When the Σ7 (111) twist grain boundary in fcc Ag is calculated with r²SCAN (remark: this method missed its lab check), the grain boundary energy is 0.211 J/m² and the excess volume per area is 0.15 Å.

When the gas-phase reaction WOF4(OH2) → WOF4 + H2O is calculated with PBE0-D3(BJ), the W-O distance to the leaving ligand in the reactant is 2.393 Å, the total Wiberg-Mayer bond order to the leaving ligand is 0.18, the relaxed force constant of the bond that breaks is 62 N/m, the Bader charge on the leaving ligand in the reactant is 0.06 e and the electronic dissociation energy to unrelaxed fragments is 83 kJ/mol.

When tricarbonyl(trimethylenemethane)ruthenium adsorbed on a full inhibitor layer of aniline (bound by aniline + OH* → C6H6N* + H2O; 4.2 per nm²) on Cu2O(100) with a bridging OH density of 5.6 nm⁻², as a model of the native oxide on Cu (1.43 nm² supercell, gas pressure 10 Pa) is calculated with transition-state theory on rev-vdW-DF2//r2SCAN+rVV10 (remark: not checked against measurements; with estimated vibrations), the log10 of the equilibrium fractional coverage by the intact molecule, ignoring reactions (250 °C) is -10.3.

When a Ga atom (neighbours O at 1.93, 1.94, 2.00 and 2.05 Å; H at 1.65 Å; nearest metal Ga at 2.96 Å; 1.65 Å from the defect) at an O vacancy holding one H (charge +1; as H on metal; the missing O was bonded to 3 Ga; nearest metals Ga at 1.7 Å, Ga at 1.8 Å, Ga at 2.4 Å, Ga at 3.0 Å and Ga at 3.1 Å) in amorphous-phase Ga2O3 is calculated with r²SCAN (remark: not checked against measurements; a learned potential made the glass; includes a lasting rearrangement of the glass; without the cell's charged background, about 0.2 eV higher per unit of positive charge; with the core hole its sign may differ), the initial-state Ga 1s binding-energy shift (relative to its element's mean in the defect-free film) is 0.43 eV and the initial-state Ga 1s binding-energy shift (relative to the same atom without the defect) is 0.44 eV.

We ran ωB97M-V/SMD//B3LYP-D4 with no outer waters on the aqueous conversion of [Ge(HO2)2(OH)4]²⁻ (octahedral, singlet, ligand bound by 2 O, protonated at O ×2) to [GeO(HO2)2(OH)2]²⁻ (trigonal bipyramidal, singlet, ligand bound by 2 O, protonated at O ×2) (balanced by liquid water; ligand, in any protonation state: peroxide) (remark: not checked against measurements) and found that its standard Gibbs energy change at 25 °C is 23.6 kJ/mol.

We ran PBEsol on r2SCAN geometries on slip by [001] on (100) in Mo in Im-3m (remark: not checked against measurements) and found that its unstable stacking fault energy (relaxed only along the normal) is 2961 mJ/m².

We ran GGA-PBEsol on Ge-doped wurtzite AlN with Ge on 12.5% of cation sites and charge-compensating vacancies on 4.17% of cation sites (stress-free, single Al40Ge6N48 special quasirandom structure, lowest-barrier path found without constraints for polarization reversal in 48 formula units) (remark: not checked against measurements) and found that its switching barrier is 81.6 meV per formula unit.

When the tetragonal (P42/nmc) phase of ZrO2 with cation-site Sc on 12.5% of cation sites and anion-site F on 6.25% of anion sites (fully relaxed Zr28Sc4O60F4 supercell, one special quasi-random structure) is calculated with DFT-LDA (remark: not checked against measurements), the shortest edge of the pseudocubic cell is 5.034 Å, the middle edge of the pseudocubic cell is 5.034 Å and the longest edge of the pseudocubic cell is 5.116 Å.